{"formula": "tetragonal Ga₂AlP₃", "sg": "I4̄m2, #119", "case": "+1.5% biaxial strain in the (001) plane", "xc": "GFN1-xTB (tight binding)", "energy relative to the unstrained structure [meV atom⁻¹]": 3.102, "avg. in-plane stress (+ = tension) [GPa]": 1.496}
{"formula": "orthorhombic HfGe₃O₈", "sg": "Cmmm, #65", "case": "-1.2% biaxial strain in the (001) plane", "xc": "PBEsol", "energy relative to the unstrained structure [meV atom⁻¹]": 3.714, "avg. in-plane stress (+ = tension) [GPa]": -4.582}
{"formula": "Na5AgF6", "sg": "P2/m", "case": "+2.4% uniaxial strain along [100], other dimensions held", "xc": "PET-MAD-S 1.6 (machine-learned potential)", "energy relative to the unstrained structure [meV atom⁻¹]": 1.971, "σ_uniaxial (tensile > 0) [GPa]": 2.039}
{"formula": "CuInSSe", "sg": "Pmm2", "case": "-2.25% uniaxial strain along [100], other dimensions held", "xc": "PBEsol", "energy relative to the unstrained structure [meV atom⁻¹]": 4.289, "σ_uniaxial (tensile > 0) [GPa]": -2.482}
{"formula": "monoclinic SnSi₂O₆", "sg": "C2, #5", "case": "-2.4% biaxial strain in the (001) plane, other dimensions held", "xc": "rigid-ion Morse (force field)", "remark": "doubtful: it relaxed to a cell whose proportions differ from the given one's by over 8%", "energy relative to the unstrained structure [meV atom⁻¹]": 3.362, "avg. in-plane stress (+ = tension) [GPa]": -1.562}
{"formula": "MgCd3Zn4O8", "sg": "P3m1", "case": "+0.5% uniaxial strain along [0001]", "xc": "MACE-MPA-0 (machine-learned potential)", "energy relative to the unstrained structure [meV atom⁻¹]": 0.138, "σ_uniaxial (tensile > 0) [GPa]": 0.635}
{"formula": "tetragonal CdGa₂GeN₄", "sg": "I4̄, #82", "case": "-0.75% biaxial strain in the (001) plane", "xc": "PBEsol", "energy relative to the unstrained structure [meV atom⁻¹]": 1.014, "avg. in-plane stress (+ = tension) [GPa]": -1.723}
{"formula": "CuAlCl4", "sg": "P2/m", "case": "-2.4% uniaxial strain along [100]", "xc": "LDA", "remark": "doubtful: it includes the strain energy of another functional's geometry", "energy relative to the unstrained structure [meV atom⁻¹]": -0.802}
{"formula": "tetragonal Au₂ZnSnTe₄", "sg": "I4̄2m, #121", "case": "+1.12% shear strain between [110] and [001]", "xc": "r²SCAN", "remark": "doubtful: it includes the strain energy of another functional's geometry", "energy relative to the unstrained structure [meV atom⁻¹]": 0.303}
{"formula": "rhombohedral SnSi₇", "sg": "R3m, #160", "case": "+2% biaxial strain in the (0001) plane, other dimensions held", "xc": "PET-OMAD-S (machine-learned potential)", "energy relative to the unstrained structure [meV atom⁻¹]": 9.830, "avg. in-plane stress (+ = tension) [GPa]": 3.486}
{"formula": "YSc4InN6", "sg": "Cm", "case": "+2.4% shear strain between [010] and [001]", "xc": "PBEsol", "energy relative to the unstrained structure [meV atom⁻¹]": 2.894, "shearing stress [GPa]": 3.235}
{"formula": "orthorhombic SnSi₃O₈", "sg": "Cmmm, #65", "case": "-1% biaxial strain in the (001) plane", "xc": "rigid-ion Morse (force field)", "energy relative to the unstrained structure [meV atom⁻¹]": 2.772, "avg. in-plane stress (+ = tension) [GPa]": -4.913}
{"formula": "CaMgF4", "sg": "P4/mmm", "case": "+2% biaxial strain in the (100) plane, other dimensions held", "xc": "PBE", "energy relative to the unstrained structure [meV atom⁻¹]": 4.859, "avg. in-plane stress (+ = tension) [GPa]": 3.762}
{"formula": "half-Heusler HfNiSi", "case": "-2.25% biaxial strain in the (001) plane", "xc": "PW91", "energy relative to the unstrained structure [meV atom⁻¹]": 16.04, "avg. in-plane stress (+ = tension) [GPa]": -7.331}
{"formula": "tetragonal Fe₆PdNi", "sg": "P4/mmm, #123", "case": "-3% biaxial strain in the (001) plane", "xc": "EAM (force field)", "remark": "doubtful: it relaxed to a cell whose proportions differ from the given one's by over 8%", "energy relative to the unstrained structure [meV atom⁻¹]": 9.995, "avg. in-plane stress (+ = tension) [GPa]": -4.131}
{"formula": "rhombohedral Bi", "case": "+1.5% uniaxial strain along [1-100]", "xc": "MACE-MPA-0 (machine-learned potential)", "energy relative to the unstrained structure [meV atom⁻¹]": 0.453, "σ_uniaxial (tensile > 0) [GPa]": 0.277}
{"formula": "monoclinic CdSnO₃", "sg": "C2/m, #12", "case": "+2.4% uniaxial strain along [010], other dimensions held", "xc": "MACE-MPA-0 (machine-learned potential)", "energy relative to the unstrained structure [meV atom⁻¹]": 4.506, "σ_uniaxial (tensile > 0) [GPa]": 4.147}
{"formula": "LiLaVAs2", "sg": "Pmmm", "case": "+3.6% biaxial strain in the (100) plane, other dimensions held", "xc": "PBEsol", "remark": "doubtful", "energy relative to the unstrained structure [meV atom⁻¹]": 21.98}
{"formula": "cubic Zr₄Co₇Ge₆", "sg": "Im3̄m, #229", "case": "+0.5% uniaxial strain along [001]", "xc": "MACE-MPA-0 (machine-learned potential)", "energy relative to the unstrained structure [meV atom⁻¹]": 0.234, "σ_uniaxial (tensile > 0) [GPa]": 1.040}
{"formula": "orthorhombic Ta₃Al₅", "sg": "Pmmm, #47", "case": "+5.4% shear strain between [010] and [100]", "xc": "PET-OMAD-S (machine-learned potential)", "energy relative to the unstrained structure [meV atom⁻¹]": 16.61, "shearing stress [GPa]": 6.219}
{"formula": "cubic VFe", "sg": "Pm3̄m, #221", "case": "-1.5% biaxial strain in the (001) plane, other dimensions held", "xc": "PET-OMat-S (machine-learned potential)", "energy relative to the unstrained structure [meV atom⁻¹]": 7.399, "avg. in-plane stress (+ = tension) [GPa]": -6.857}
{"formula": "anti-K2NiF4-type Ca₄P₂O", "case": "+3.38% shear strain between [001] and [110]", "xc": "PET-OMat-S (machine-learned potential)", "energy relative to the unstrained structure [meV atom⁻¹]": 3.276, "shearing stress [GPa]": 1.401}
{"formula": "trigonal InGaAlP₃", "sg": "P3m1, #156", "case": "-1% biaxial strain in the (0001) plane", "xc": "PBEsol", "energy relative to the unstrained structure [meV atom⁻¹]": 2.311, "avg. in-plane stress (+ = tension) [GPa]": -1.712}
{"formula": "trigonal Ta₂CrV₂N₅", "sg": "P3m1, #156", "case": "-0.5% uniaxial strain along [0001]", "xc": "CHGNet 0.3.0 (machine-learned potential)", "energy relative to the unstrained structure [meV atom⁻¹]": 0.272, "σ_uniaxial (tensile > 0) [GPa]": -1.890}
{"formula": "tetragonal Ni₆InAs", "sg": "P4/mmm, #123", "case": "-1% biaxial strain in the (001) plane", "xc": "MACE-MPA-0 (machine-learned potential)", "energy relative to the unstrained structure [meV atom⁻¹]": 1.670, "avg. in-plane stress (+ = tension) [GPa]": -2.205}
{"formula": "rhombohedral Hg₂SeTe", "sg": "R3m, #160", "case": "+2% uniaxial strain along [0001]", "xc": "PBE+D3", "energy relative to the unstrained structure [meV atom⁻¹]": 2.007, "σ_uniaxial (tensile > 0) [GPa]": 0.909}
{"formula": "tetragonal Co₁₅Al₄", "sg": "P4/mmm, #123", "case": "-3% biaxial strain in the (001) plane, other dimensions held", "xc": "MEAM (force field)", "energy relative to the unstrained structure [meV atom⁻¹]": 32.08, "avg. in-plane stress (+ = tension) [GPa]": -15.40}
{"formula": "alpha-Na₂IrO₃", "case": "-3% biaxial strain in the (001) plane", "xc": "SevenNet-0 (machine-learned potential)", "energy relative to the unstrained structure [meV atom⁻¹]": 11.73, "avg. in-plane stress (+ = tension) [GPa]": -5.296}
{"formula": "rhombohedral NaBa₃BiO₆", "sg": "R3̄c, #167", "case": "-1% uniaxial strain along [1-100]", "xc": "LDA", "energy relative to the unstrained structure [meV atom⁻¹]": 0.650, "σ_uniaxial (tensile > 0) [GPa]": -1.132}
{"formula": "Ga2TeSe", "sg": "P3m1", "case": "+1.6% uniaxial strain along [11-20]", "xc": "PBE+D3(BJ)", "energy relative to the unstrained structure [meV atom⁻¹]": 1.386, "σ_uniaxial (tensile > 0) [GPa]": 1.079}
{"formula": "Tl2AgTiF6", "sg": "Fm-3m", "case": "+1% biaxial strain in the (001) plane", "xc": "PBE", "energy relative to the unstrained structure [meV atom⁻¹]": -0.130, "avg. in-plane stress (+ = tension) [GPa]": 0.316}
{"formula": "monoclinic ZnSiO₃", "sg": "Cm, #8", "case": "+2% uniaxial strain along [001], other dimensions held", "xc": "rigid-ion Morse (force field)", "energy relative to the unstrained structure [meV atom⁻¹]": 2.797, "σ_uniaxial (tensile > 0) [GPa]": 4.299}